Calculated properties

gaseous TiBr2, name: titanium dibromide | binary-encounter-Bethe (BEB) theory on G0W0 levels//ωB97X-D3(BJ) (remark: not checked against measurements) | peak total electron-impact ionization cross section 12.7 Å² | electron energy at the peak of the ionization cross section 62 eV
gaseous AuCl(PF3), name: chloro(trifluorophosphine)gold | binary-encounter-Bethe (BEB) theory on G0W0 levels//ωB97X-D3(BJ) (remark: not checked against measurements) | peak total electron-impact ionization cross section 15.1 Å² | electron energy at the peak of the ionization cross section 86 eV